Simulation summary

rev-vdW-DF2 run on CH3OH(ads) → CH3O(ads) + H(ads) on acetylacetonate-covered Mo(321) (1.8 ligands/nm²), 1.67 nm² cell, acac: acetylacetonate (remark: the layer has a lower arrangement that the search missed) finished: O-H distance in the transition state (breaking bond) = 1.22 Å, magnitude of the transition state's imaginary frequency (rigid slab) = 1305 cm-1, net Bader charge on the adsorbate in the transition state = -0.31 e, zero-point correction to the forward barrier = -0.19 eV
rev-vdW-DF2 run on CH3C(CH3)OH(a) → CH3C(CH3)O(a) + H(a) on the Pt(111) facet finished: O-H distance in the transition state (breaking bond) = 1.58 Å, magnitude of the transition state's imaginary frequency (rigid slab) = 479 cm-1, net Bader charge on the adsorbate in the transition state = -0.01 e, zero-point correction to the forward barrier = -0.17 eV
rev-vdW-DF2 run on *COOH → *CO2 + *H on NiAl(100) (Al-terminated) finished: O-H distance in the transition state (breaking bond) = 1.19 Å, magnitude of the transition state's imaginary frequency (rigid slab) = 1254 cm-1, net Bader charge on the adsorbate in the transition state = -1.77 e, zero-point correction to the forward barrier = -0.19 eV
rev-vdW-DF2 run on dissociation of adsorbed CH3OH into adsorbed CH3O and H on CO-precovered Ir(111) (7.8 CO per nm²), surface cell area 1.03 nm² (remark: the layer rearranges into a higher form than its reference, and a lower one may exist) finished: O-H distance in the transition state (breaking bond) = 1.51 Å, magnitude of the transition state's imaginary frequency (rigid slab) = 735 cm-1, net Bader charge on the adsorbate in the transition state = -0.19 e, zero-point correction to the forward barrier = -0.20 eV